Computed values

Task: estimate the GGA-PBEsol result for CoZrGe in Pnma.
Answer: volume 15.0 Å³/atom

Q: What does GGA-PBEsol give for Pt4Co3W2 in C2/m?
A: The volume is 13.5 Å³/atom.

Q: What does HISS give for AgBi2SbTe4 in I4/mmm?
A: The volume is 30.8 Å³/atom.

Task: estimate the r2SCAN+D3(BJ) result for AlIn3Br12 in C2.
Answer: volume 30.3 Å³/atom

Q: What does GGA-PBEsol give for BiLa4As2Te in P-1?
A: The volume is 31.2 Å³/atom.

Q: What does PET-OMat-S (machine-learned potential) give for In2AuNiPd in P3m1?
A: The volume is 18.6 Å³/atom.

Q: What does HSE06 give for Ag6Te2Se6BrCl in R3m?
A: The volume is 29.0 Å³/atom.

Q: What does PET-OMat-S (machine-learned potential) give for IrRuLa4 in Cmmm?
A: The volume is 33.1 Å³/atom.

Q: What does r2SCAN+D3(BJ) give for Nb2NiS4Se2 in C2/m?
A: The volume is 19.6 Å³/atom.

Q: What does r2SCAN+D3(BJ) give for Pd4CdGa in P1?
A: The volume is 15.3 Å³/atom.

Task: estimate the GGA-PBEsol result for Pb2CdSn2SeTe4 in Amm2.
Answer: volume 30.4 Å³/atom

Q: What does LDA give for PtTaSi in Pnma?
A: The volume is 14.7 Å³/atom.